Simulation summary

crystal; symmetry; functional; remark; formation energy referenced to the Cmme phases of RbAgZnSe2 and RbCuZnSe2 [meV per atom]
Rb2CuAgZn2Se4; C2/m, monoclinic; LDA; doubtful: it includes the strain energy of another functional's geometry; -0.727